First-principles data

Formula, Case, Method, Remark, E(pre-reaction complex) − E(empty glass) − E(free molecule) [eV]
a-Si4O5N2, "reaction Si-N + HCl → Si-Cl + H-N of one molecule with one Si-N bond, at one 1.73 Å bond picked as typical, with the attacked Si bonded to 2 O and 2 N, and the leaving N to 3 Si at angles of 123° and 125° to the bond", r²SCAN+rVV10, not checked against measurements; a learned potential made the glass, 0.39
amorphous SiOₓ with x = 1.75 (modelled as Si40O70), "reaction Si-Si + NH3 → Si-NH2 + H-Si of one molecule with one Si-Si bond, at one 2.35 Å bond picked as typical, with the attacked Si bonded to 3 O and 1 Si, and the leaving Si to 3 O and 1 Si at angles of 102°, 103° and 132° to the bond", rev-vdW-DF2 on r²SCAN+rVV10 geometries, not checked against measurements; the glass is a bond-switching model, -0.50
porous OSG low-k dielectric (SiCOH) with Si:CH3 = 3:2 (represented by Si27C18O45H54), "reaction Si-O + H2S → Si-SH + H-O of one molecule with one Si-O bond, at one 1.61 Å bond picked for a low transition state, with the attacked Si bonded to 4 O, and the leaving O to 2 Si at an angle of 146° to the bond", r²SCAN on r²SCAN+rVV10 geometries, not checked against measurements; the glass is a bond-switching model, -0.18
a-GeS2, "reaction Ge-S + H2S → Ge-SH + H-S of one molecule with one Ge-S bond, at one 2.26 Å bond picked as typical, with the attacked Ge bonded to 4 S, and the leaving S to 2 Ge at an angle of 82° to the bond", r²SCAN+rVV10, not checked against measurements; a learned potential made the glass, 0.74
a-InGaZnO4, "reaction Zn-O + H2 → Zn-H + H-O of one molecule with one Zn-O bond, at one 2.06 Å bond picked as typical, with the attacked Zn bonded to 5 O, and the leaving O to 2 Zn and 2 In at angles of 84°, 115° and 138° to the bond", r²SCAN on r²SCAN+rVV10 geometries, not checked against measurements; a learned potential made the glass; the search is unsure in glasses with a metal, 0.64
a-SrTiO3, "reaction Sr-O + H2 → Sr-H + H-O of one molecule with one Sr-O bond, at one 2.36 Å bond picked as typical, with the attacked Sr bonded to 8 O, and the leaving O to 1 Ti and 3 Sr at angles of 102°, 110° and 118° to the bond", r²SCAN+rVV10, not checked against measurements; a learned potential made the glass; the search is unsure in glasses with a metal, 0.08
organosilicate glass (SiCOH) with CH2 as a quarter of its bridges (modelled as Si32C16O48H32), "reaction Si-O + CH3OH → Si-OCH3 + H-O of one molecule with one Si-O bond, at one 1.63 Å bond picked for a low transition state, with the attacked Si bonded to 4 O, and the leaving O to 2 Si at an angle of 134° to the bond", r²SCAN+rVV10, not checked against measurements; the glass is a bond-switching model, -0.59
amorphous Hf2Si2O5N2, "reaction Hf-O + NH3 → Hf-NH2 + H-O of one molecule with one Hf-O bond, at one 2.03 Å bond picked as typical, with the attacked Hf bonded to 5 O and 1 N, and the leaving O to 1 Si and 2 Hf at angles of 84° and 131° to the bond", PBE0-D3(BJ) on r²SCAN+rVV10 geometries, not checked against measurements; a learned potential made the glass; other bonds change too; the search is unsure in glasses with a metal, 0.08
amorphous SiOCN with 11% H (modelled as Si40O40N18C10H14), "reaction Si-C + HBr → Si-Br + H-C of one molecule with one Si-C bond, at one 1.84 Å bond picked as typical, with the attacked Si bonded to 1 O and 3 C, and the leaving C to 2 H and 2 Si at angles of 105°, 109° and 114° to the bond", PBE0-D3(BJ) on r²SCAN+rVV10 geometries, not checked against measurements; the glass is a bond-switching model, -0.65
a-C:H with a hydrogen content of 36 at.% (simulation cell C96H54), "reaction C=C + NH3 → C(NH2)-CH of one molecule with one C=C bond, at one 1.36 Å bond picked for a low transition state, with the attacked C bonded to 3 C, and the double bond's other C to 3 C at angles of 117° and 124° to the bond", PBE0-D3(BJ) on r²SCAN+rVV10 geometries, not checked against measurements; the glass is a bond-switching model, 0.57
low-density amorphous SiO2, "reaction Si-O + HCl → Si-Cl + H-O of one molecule with one Si-O bond, at one 1.62 Å bond picked as typical, with the attacked Si bonded to 4 O, and the leaving O to 2 Si at an angle of 123° to the bond", r²SCAN+rVV10, not checked against measurements; the glass is a bond-switching model, -0.34
amorphous As2Se3, "reaction As-Se + H2 → As-H + H-Se of one molecule with one As-Se bond, at one 2.52 Å bond picked for a low product, with the attacked As bonded to 3 Se, and the leaving Se to 2 As at an angle of 87° to the bond", PBE0-D3(BJ) on r²SCAN+rVV10 geometries, not checked against measurements; a learned potential made the glass, -0.03
amorphous GeSe2, "reaction Ge-Se + HCl → Ge-Cl + H-Se of one molecule with one Ge-Se bond, at one 2.4 Å bond picked for a low product, with the attacked Ge bonded to 4 Se, and the leaving Se to 2 Ge at an angle of 79° to the bond", r²SCAN on r²SCAN+rVV10 geometries, not checked against measurements; a learned potential made the glass, -0.18
amorphous HfSiO4, "reaction Hf-O + CH3OH → Hf-OCH3 + H-O of one molecule with one Hf-O bond, at one 1.87 Å bond picked for a low product, with the attacked Hf bonded to 6 O, and the leaving O to 2 Hf at an angle of 149° to the bond", rev-vdW-DF2 on r²SCAN+rVV10 geometries, not checked against measurements; a learned potential made the glass; other bonds change too; the search is unsure in glasses with a metal, -0.25
a-LaAlO3, "reaction La-O + H2 → La-H + H-O of one molecule with one La-O bond, at one 2.64 Å bond picked as typical, with the attacked La bonded to 7 O, and the leaving O to 2 Al and 1 La at angles of 92° and 113° to the bond", r²SCAN+rVV10, not checked against measurements; a learned potential made the glass; other bonds change too; the search is unsure in glasses with a metal, 0.12
a-Si:H supercell of composition H12Si108 (hydrogen atomic fraction 10%), "reaction Si-H + CH3OH → Si-OCH3 + H2 of one molecule with one Si-H bond, at one 1.5 Å bond picked for a low transition state, with the attacked Si bonded to H at 1.50, Si at 2.35, Si at 2.45 and Si at 2.49 Å, and the leaving H to 1 Si", r²SCAN+rVV10, not checked against measurements; a learned potential made the glass; some cells of the glass have a lower form; counted from a lower form of the glass, -0.48
a-MgSiO3, "reaction Mg-O + NH3 → Mg-NH2 + H-O of one molecule with one Mg-O bond, at one 1.88 Å bond picked for a low product, with the attacked Mg bonded to 4 O, and the leaving O to 1 Si and 2 Mg at angles of 118° and 119° to the bond", PBE0-D3(BJ) on r²SCAN+rVV10 geometries, not checked against measurements; a learned potential made the glass; other bonds change too; the search is unsure in glasses with a metal, -1.20
amorphous GeSe, "reaction Ge-Ge + HF → Ge-F + H-Ge of one molecule with one Ge-Ge bond, at one 2.5 Å bond picked for a low product, with the attacked Ge bonded to 3 Se and 1 Ge, and the leaving Ge to 4 Ge at angles of 82°, 107° and 112° to the bond", r²SCAN+rVV10, not checked against measurements; a learned potential made the glass, 0.05
"OH-containing amorphous SiO2 (OH/Si molar ratio 1/6, cell composition Si36O75H6)", "reaction Si-OH + CH3OH → Si-OCH3 + H2O of one molecule with one Si-OH bond, at one 1.61 Å bond picked as typical, with the attacked Si bonded to 4 O, and the leaving O to 1 H and 1 Si at an angle of 127° to the bond", r²SCAN+rVV10, not checked against measurements; the glass is a bond-switching model, -0.55
a-Ta3N5, "reaction Ta-N + H2 → Ta-H + H-N of one molecule with one Ta-N bond, at one 2.15 Å bond picked as typical, with the attacked Ta bonded to 6 N, and the leaving N to 4 Ta at angles of 77°, 103° and 163° to the bond", rev-vdW-DF2 on r²SCAN+rVV10 geometries, not checked against measurements; a learned potential made the glass; other bonds change too; the search is unsure in glasses with a metal, 1.65
low-k organosilicate glass (SiCOH) with a 1:3 CH3:Si ratio (Si30C10O55H30 supercell), "reaction Si-CH3 + CH3OH → Si-OCH3 + CH4 of one molecule with one Si-CH3 bond, at one 1.83 Å bond picked as typical, with the attacked Si bonded to O at 1.61, O at 1.62, O at 1.64 and C at 1.83 Å, and the leaving C to 3 H and 1 Si at angles of 110°, 111° and 112° to the bond", r²SCAN on r²SCAN+rVV10 geometries, not checked against measurements; the glass is a bond-switching model, 0.12
a-Al2SiO5, "reaction Al-O + H2 → Al-H + H-O of one molecule with one Al-O bond, at one 1.92 Å bond picked for a low transition state, with the attacked Al bonded to 5 O, and the leaving O to 3 Al at angles of 124° and 127° to the bond", rev-vdW-DF2 on r²SCAN+rVV10 geometries, not checked against measurements; a learned potential made the glass; the search is unsure in glasses with a metal, -0.17
hydrogenated amorphous silicon carbide (SiC:H) with 42% H (modelled as Si40C44H60), "reaction Si-CH3 + CH3OH → Si-OCH3 + CH4 of one molecule with one Si-CH3 bond, at one 1.89 Å bond picked for a low product, with the attacked Si bonded to 4 C, and the leaving C to 3 H and 1 Si at angles of 104°, 109° and 122° to the bond", PBE0-D3(BJ) on r²SCAN+rVV10 geometries, not checked against measurements; the glass is a bond-switching model, -0.28
B- and P-doped silica glass with B:P:Si = 3:2:14 (simulated as Si28B6P4O75), "reaction Si-O + HCl → Si-Cl + H-O of one molecule with one Si-O bond, at one 1.61 Å bond picked for a low transition state, with the attacked Si bonded to 4 O, and the leaving O to 2 Si at an angle of 140° to the bond", rev-vdW-DF2 on r²SCAN+rVV10 geometries, not checked against measurements; the glass is a bond-switching model, 0.07